Simulation summary

According to r²SCAN+rVV10, the reaction BuCCH → C6H9* + H* (by C-H scission, opening one of the surface's Si-O bonds; BuCCH = 1-hexyne) on amorphous SiO2 with 4.1 OH per nm² (1.45 nm² cell) (remark: one patch of a glass that a learned potential made; the slab has a lower form) has a qB(reacting Si, TS) from Bader charge analysis of 3.31 e, a qB(reacting O, TS) from Bader charge analysis of -1.55 e, a qB(reacting C, TS) from Bader charge analysis of -0.31 e and a qB(reacting H, TS) from Bader charge analysis of 0.45 e.